Q: What does GLLB-SC give for BTe (space group Fmm2) (+2.25% shear strain between [010] and [100]) (remark: doubtful)?
A: The electron effective mass m* is 0.30 mₑ.

Task: estimate the rVV10 result for C$_{6}$N$_{6}$O$_{3}$ (space group P2$_{1}$) ((001) in-plane biaxial strain of +0.75%) (remark: doubtful: the cell may not be fully relaxed).
Answer: electron effective mass m* 2.48 mₑ

Task: estimate the MS0 result for CClP (space group I4mm) (1.5 GPa).
Answer: electron effective mass m* 0.92 mₑ

Q: What does r²SCAN give for Ba$_{2}$ZnS$_{3}$ (space group Pnma) ((001) in-plane biaxial strain of -0.8%)?
A: The electron effective mass m* is 0.56 mₑ.